monoclinic Ba2Ca3Ag2 [C2/m, No. 12] by MS0 => DOS within ~0.2 eV of E_F 0.852 states/eV per atom
WSTe [F-43m], (001) surface, 10.2 Å film by r²SCAN+SOC => DOS within ~0.2 eV of E_F 0.513 states/eV per atom
orthorhombic La3As2S [Immm, No. 71] by r²SCAN+SOC => DOS within ~0.2 eV of E_F 0.301 states/eV per atom
tetragonal Hf5MnFe4 [P4/mmm, No. 123], (110) surface, 8.8 Å film by r²SCAN+rVV10 => DOS within ~0.2 eV of E_F 0.670 states/eV per atom, near-E_F spin polarization -31.00 %, highest spin moment of any atom 3.487 μB
CoNi2Al2 [I4/mmm] by DFT-r2SCAN (remark: doubtful) => DOS within ~0.2 eV of E_F 0.477 states/eV per atom
tetragonal HfZr2TiN4 [P4mm, No. 99], (110) surface, 6.7 Å film by DFT-PBEsol (remark: doubtful) => DOS within ~0.2 eV of E_F 0.385 states/eV per atom
cubic PtCuAl [F-43m, No. 216], (110) surface, 8.2 Å film by vdW-DF3-opt1 => DOS within ~0.2 eV of E_F 0.380 states/eV per atom
NiAu2Zn, (110) thin film, about 8 Å thick, with Pd for the outermost Au by DFT-HSE06 (remark: doubtful) => DOS within ~0.2 eV of E_F 0.269 states/eV per atom